Computed values

r2SCAN ΔSCF on r2SCAN+rVV10 geometries predicts that an N atom (in C12H29N3Ta; bonded to C and Ta, and to Ti of the surface) of the adsorbed product of the step Ta(NtBu)(NEt2)3 → Ta(NtBu)(NEt2)2* + NEt2* on clean TiN(100) surface (adsorbed at a surface density of 0.86 × 10¹⁴ per cm²) (remark: not checked against measurements; the product may have lower forms) has an initial-state part of the N 1s shift (relative to N bonded to C and Ta in gaseous Ta(NtBu)(NEt2)3, after adding the adsorbate-free surface's work function) of 0.69 eV.
HSE06 predicts that an interface-adjacent O vacancy for o-HfO2(100) on a-SiO2 (distance into orthorhombic HfO2 from interface 1: 1.8 Å, site with 3 Hf bonds) (remark: one site in one model; a metastable level; this method missed its lab check; includes rebonding) has a vertical transition level ε_v(0 → -1) above the orthorhombic HfO2 valence band maximum of 6.19 eV, a Franck-Condon shift in the final state of the 0 → -1 charge transition of 0.99 eV, a vertical transition level ε_v(-1 → 0) above the orthorhombic HfO2 valence band maximum of 3.37 eV, a Franck-Condon shift in the final state of the -1 → 0 charge transition of 1.82 eV and a mass-weighted displacement ΔQ between charge states 0 and -1 of 7.9 amu^½ Å.